Simulation summary

Within DFT-HSE06, LaFeSi3 in I4mm (-1.5% uniaxial strain along [110]) is found to have a D(E) averaged from about 0.2 eV below to about 0.2 eV above EF of 0.312 states/eV per atom.
Within DFT-PBEsol, intermetallic CoPdNi4 in C2/m (ε_[100] = +3%, uniaxial) is found to have a lattice constant a of 11.11 Å, a b-axis length of 2.508 Å, a lattice parameter c of 5.001 Å, a crystallographic density Dx of 9.807 g cm⁻³, an avg. NN distance rNN of 2.449 Å and a shortest bond length from Pd to its first coordination sphere of 2.500 Å.
titanium gallium nitride (Ti3GaN) in Cmcm was studied in PBEsol+DMFT, where its maximum dynamically screened moment of a d shell in the paramagnetic state equals 0.123 μ_B, its maximum short-time (τ = 0) d-shell moment equals 1.582 μ_B and its quasiparticle mass renormalisation equals 1.198.
yttrium tungsten copper oxide (YW4Cu3O12) in Im-3 was studied in DFT-r2SCAN, where its enthalpy of formation equals -1.8 eV/atom.
Nb3WAl2C2 in P3m1 was studied in DFT-r2SCAN, where its enthalpy of formation equals -0.5 eV/atom.
sodium iron oxide (Na6Fe2O5) in Cm was studied in DFT-PBEsol, where its net spin moment equals 0.0 μB/atom.
Within DFT-r2SCAN, intermetallic NbWCo6 in P-3m1 is found to have a D(E) averaged from about 0.4 eV below to about 0.4 eV above EF of 0.822 states/eV per atom.
Within PET-OMat-S (machine-learned potential), Ti6CrSb2 in Amm2 is found to have an enthalpy of formation of -0.3 eV/atom.
Within vdW-DF-cx, WGeO4 in P-421m is found to have a D(E) averaged from about 0.4 eV below to about 0.4 eV above EF of 0.303 states/eV per atom.
intermetallic Y2Pt3PdCd2 in P3m1 was studied in DFT-PBEsol, where its bulk elastic modulus equals 129 GPa.
ZrPtSn2S8 in C2/m was studied in PET-OMAD-S (machine-learned potential), where its average volume per atom equals 22 Å³ per atom.
Within DFT-r2SCAN, TiNbMo3Al3 in Pmm2 is found to have an average volume per atom of 16 Å³ per atom.
intermetallic RhZn2Ga in P21/m was studied in DFT (LDA), where its D(E) averaged from about 0.2 eV below to about 0.2 eV above EF equals 0.379 states/eV per atom.
Within r²SCAN+D3(BJ), C4H9AsO4S in Pc (remark: doubtful) is found to have an electron band mass of 3.00 m_e.
Within DFT-PBEsol, B1 YN (remark: doubtful: the gap is so narrow that the bands may be crossed or inverted) is found to have a computed Eg of 0.1 eV. In the lab, it shows a band gap of 1.5 eV.
SrHg2InBi in C2/m (+1% biaxial strain in the (010) plane) was studied in DFT-r2SCAN (remark: doubtful), where its D(E) averaged from about 0.2 eV below to about 0.2 eV above EF equals 0.219 states/eV per atom.
Within r²SCAN+SOC, L21 Ni2CuSn (-3% (111) biaxial strain) is found to have a D(E) averaged from about 0.2 eV below to about 0.2 eV above EF of 0.497 states/eV per atom, a mean Fermi velocity ⟨vF⟩ of 6.592 10⁵ m/s, a ΔE vs. the undeformed cell of 24.68 meV/atom and a direction-averaged in-plane stress σip (positive for tension) of -10.38 GPa.
Within BLYP, intermetallic CoAuAgIn in F-43m (remark: not the ground state) is found to have a computed Eg of 0.0 eV.
Within PBEsol+DMFT, V3CP in Cmcm (-1% (001) biaxial strain) is found to have a computed Eg of 0.0 eV.
Within r²SCAN+D3(BJ), intermetallic VZnGa in P63/mmc is found to have a D(E) averaged from about 0.2 eV below to about 0.2 eV above EF of 0.561 states/eV per atom, a spin polarisation of the electronic states near the Fermi level of 11.13 % and a maximum spin magnetic moment on a single atom of 1.534 μ_B.
Si3GeS8 in I-42m was studied in r²SCAN+D3(BJ), where its average volume per atom equals 21 Å³ per atom.
Mn5FeCo4 in P4/mmm was studied in SOGGA, where its average volume per atom equals 11 Å³ per atom.
Within DFT-HSE06, ZnAc2O4 in I4/mmm (+1% biaxial strain in the (001) plane) is found to have a computed Eg^dir of 4.427 eV, a ΔE vs. the undeformed cell of 2.025 meV/atom and a direction-averaged in-plane stress σip (positive for tension) of 2.308 GPa.
Within PET-OMat-S+D3(BJ) (machine-learned potential), C14H22Cl2Cu2N4O2 in P-1 is found to have a minimum optical phonon frequency ω_min at the Γ point (imaginary modes negative) of 34.92 cm⁻¹.
intermetallic Ta7Cu6 in R-3m (+1.5% equibiaxial strain in (0001), other strain components zero) was studied in DFT-PBEsol, where its computed Eg equals 0.0 eV.
Within TPSSh, magnesium lead zinc telluride (Mg2PbZnTe4) in Pm is found to have a computed Eg^dir of 2.076 eV and an optical transition energy (median) of 4.676 eV.
Within PET-OMat-S (machine-learned potential), K2CaMnV2O8 in P-3m1 (remark: without LO-TO splitting) is found to have an ω_max(Γ) of 943 cm⁻¹.
Within DFT-r2SCAN, calcium lead oxide (Ca2PbO4) in I4/mmm (using the Ca2ZrO4 cell parameters) is found to have an orientationally averaged effective hole mass (harmonic average) of 0.573 m_e.
indium gallium aluminum arsenide (In4GaAlAs6) in Cm (-0.8% (001) biaxial strain) was studied in PET-MAD-S 1.6+D3(BJ) (machine-learned potential), where its ΔE vs. the undeformed cell equals 1.235 meV/atom and its direction-averaged in-plane stress σip (positive for tension) equals -0.969 GPa.
Ir3Cu5 in P4mm was studied in MS-PBEl (remark: doubtful: it includes the strain energy of another functional's geometry), where its enthalpy of formation equals 0.2 eV/atom.
scandium lutetium aluminum oxide (ScLuAl2O6) in P-3m1 was studied in DFT-PBEsol, where its average volume per atom equals 11 Å³ per atom.
lanthanum copper antimonide (LaCuSb) in P63/mmc (using the LaAuSb cell parameters) was studied in DFT-r2SCAN, where its D(E) averaged from about 0.4 eV below to about 0.4 eV above EF equals 0.138 states/eV per atom.